Simulation summary

Calculations on a (10$\bar{1}$0)-oriented Hf$_{2}$V$_{3}$Fe surface in P6$_{3}$/mmc (thickness t = 4.4 Å) with r2SCAN yield a work function of 3.59 eV.
With HSEsol, we obtain for a (11$\bar{2}$0)-oriented Mg$_{4}$Pt$_{2}$InAl surface in P$\bar{6}$m2 (thickness t = 4.5 Å) a calculated band gap of 0.00 eV.